When Ca₃Al₄Sn₂ (P6̄2m) is calculated with LDA (remark: doubtful), the density of states within about 0.2 eV of the Fermi energy is 0.330 states/eV per atom. We ran PBEsol on Au₂GeSe₃ (Cc) and found that its enthalpy of formation is -0.07 eV atom⁻¹.